DFT results

According to r2SCAN+U, Zr8Mo4O15(O2)(PO4)8 (space group P1) has a formation energy of -2.84 eV per atom.
At the r²SCAN level, HfBa2OF6 (space group C2/c) shows a formation energy of -4.00 eV per atom.
At the r²SCAN level, AlLi2NaH6 (space group P-1) shows a formation energy of -0.30 eV per atom.
According to r2SCAN+rVV10, RbAsO2 (space group Pbcm) has a formation energy of -1.68 eV per atom.
At the GGA-PBE level, Ta3CoB6 (space group Amm2) shows a formation energy of -0.63 eV per atom.
At the PBE+U level, VP2O7 (space group P21) shows a formation energy of -2.51 eV per atom.
According to GGA-PBEsol, Pb2Ag5O6 (space group P-31m) has a formation energy of -0.48 eV per atom.
At the r2SCAN+rVV10 level, Mo3CsTe6 (space group P-1) shows a formation energy of -0.46 eV per atom.
At the r²SCAN level, Ag3Pd3O8 (space group R-3m) shows a formation energy of -0.31 eV per atom.
According to r²SCAN, Mn4HfP2 (space group P42/mnm) has a formation energy of -0.64 eV per atom.
At the r2SCAN+U level, VFe3Li4O8 (space group R-3m) shows a formation energy of -2.06 eV per atom.
According to r²SCAN, Au2Lu (space group I4/mmm) has a formation energy of -0.92 eV per atom.